Computed values

Calculations on thortveitite-type cadmium pyrovanadate(110) surface (5.5 Å film) with TPSS (remark: doubtful: it includes the strain energy of another functional's geometry) yield a surface formation energy of 0.37 J m⁻².
With PBEsol+D3, we obtain for HgZnSeTe(11-20) surface (space group R3m, no. 160) (4.3 Å film) (remark: doubtful: it includes the strain energy of another functional's geometry) a surface formation energy of 0.35 J m⁻².
With GGA-PBE, we obtain for trilithium arsenide(111) surface (space group Pm-3m, no. 221) (9.1 Å film) (remark: doubtful: it includes the strain energy of another functional's geometry) a surface formation energy of 0.46 J m⁻².
With r²SCAN, we obtain for Co2ThSi2(100) surface (space group I4/mmm, no. 139) (4.0 Å film) (remark: doubtful: it includes the strain energy of another functional's geometry) a surface formation energy of 2.02 J m⁻².
Calculations on the (010) surface of PtPdSi2 (space group Pmc21) (18.2 Å film) with GGA-PBEsol (remark: doubtful: it includes the strain energy of another functional's geometry) yield a surface formation energy of 2.28 J m⁻².
Calculations on lithium zirconium nitride(10-11) surface (space group P-3m1, no. 164) (7.5 Å film) with r²SCAN (remark: doubtful: it includes the strain energy of another functional's geometry) yield a surface formation energy of 2.16 J m⁻².
With r²SCAN+D3(BJ), we obtain for Li2Na2TeSe(11-20) surface (space group R3m, no. 160) (11.8 Å film) (remark: doubtful: it includes the strain energy of another functional's geometry) a surface formation energy of 0.40 J m⁻².
Calculations on the (100) surface of ScInN2 (space group C2/m) (6.9 Å film) with GGA-PBE (remark: doubtful: it includes the strain energy of another functional's geometry) yield a surface formation energy of 0.80 J m⁻².
With MEAM (force field), we obtain for L11 PtCo(11-20) surface (space group R-3m, no. 166) (6.8 Å film) a surface formation energy of 2.30 J m⁻².
With GGA-PBE, we obtain for PtRuO4(100) surface (space group Cmmm, no. 65) (6.4 Å film) a surface formation energy of 1.13 J m⁻².
Calculations on CuAl(100) surface (space group C2/m, no. 12) (4.3 Å film) with PET-OMat-S (machine-learned potential) yield a surface formation energy of 0.83 J m⁻².
Calculations on Cu2CeSiGe(100) surface (space group I4mm, no. 107) (4.1 Å film) with GGA-PBE yield a surface formation energy of 1.39 J m⁻².
Calculations on TiLiO2(001) surface (space group I4_1/amd, no. 141) (4.2 Å film) with SevenNet-l3i5 (machine-learned potential) yield a surface formation energy of 0.82 J m⁻².
With GGA-PBEsol, we obtain for Zn2CuNi(110) surface (space group Pmmm, no. 47) (10.4 Å film) a surface formation energy of 1.49 J m⁻².
Calculations on ordered AlP0.4As0.6(11-20) surface (space group R3m, no. 160) (6.0 Å film) with GGA-PBE yield a surface formation energy of 0.81 J m⁻².
Calculations on AgNaCl2(110) surface (space group P4/mmm, no. 123) (11.0 Å film) with GGA-PBE (remark: doubtful: it includes the strain energy of another functional's geometry) yield a surface formation energy of 0.09 J m⁻².
Calculations on ordered CdS0.5Se0.5(11-20) surface (space group R-3m, no. 166) (8.0 Å film) with GGA-PBE yield a surface formation energy of 0.42 J m⁻².
With GGA-PBEsol, we obtain for the (110) surface of MgZnSe2 (space group P4/mmm) (10.9 Å film) (remark: doubtful: it includes the strain energy of another functional's geometry) a surface formation energy of 0.36 J m⁻².
With revPBE, we obtain for magnesium metagermanate(100) surface (space group C2/m, no. 12) (18.5 Å film) (remark: doubtful: it includes the strain energy of another functional's geometry) a surface formation energy of 0.10 J m⁻².
Calculations on the (100) surface of CaMn5S6 (space group C2/m) (16.6 Å film) with LDA (remark: not the ground state; doubtful: it includes the strain energy of another functional's geometry) yield a surface formation energy of 1.10 J m⁻².
Calculations on TiWO4(100) surface (space group Pmma, no. 51) (7.9 Å film) with GGA-PBEsol yield a surface formation energy of 1.06 J m⁻².
Calculations on the (110) surface of CoCu2 (space group I4/mmm) (6.9 Å film) with revPBE (remark: doubtful: it includes the strain energy of another functional's geometry) yield a surface formation energy of 1.81 J m⁻².
Calculations on cinnabar-type mercuric telluride(10-10) surface (11.0 Å film) with GGA-PBE yield a surface formation energy of 0.13 J m⁻².
With PET-OMAD-S (machine-learned potential), we obtain for Cu3Au-type Ag3Au(111) surface (9.6 Å film) a surface formation energy of 0.99 J m⁻².
With GGA-PBE, we obtain for TaSrNO2(010) surface (space group Pmc2_1, no. 26) (5.7 Å film) (remark: doubtful: it includes the strain energy of another functional's geometry) a surface formation energy of 1.25 J m⁻².
Calculations on D019 Co3Mo(10-10) surface (space group P6_3/mmc, no. 194) (13.3 Å film) with GGA-PBE yield a surface formation energy of 2.80 J m⁻².
With LDA, we obtain for ordered Hf0.5Ti0.5O2(100) surface (space group P-42_1m, no. 113) (9.3 Å film) a surface formation energy of 1.31 J m⁻².
With MACE-MPA-0 (machine-learned potential), we obtain for zinc-blende aluminium phosphide(110) surface (7.8 Å film) a surface formation energy of 0.83 J m⁻².
With PET-MAD-S 1.6 (machine-learned potential), we obtain for the (001) surface of HfTa2C3 (space group Immm) (14.4 Å film) a surface formation energy of 3.87 J m⁻².
With PET-MAD-S 1.6 (machine-learned potential), we obtain for YKS2(11-20) surface (space group R-3m, no. 166) (4.1 Å film) a surface formation energy of 0.61 J m⁻².
Calculations on Ti2CN(010) surface (space group Pmmn, no. 59) (6.4 Å film) with GGA-PBE (remark: doubtful: it includes the strain energy of another functional's geometry) yield a surface formation energy of 1.35 J m⁻².
Calculations on Ti3CN2(10-10) surface (space group P-3m1, no. 164) (10.4 Å film) with GGA-PBEsol yield a surface formation energy of 3.36 J m⁻².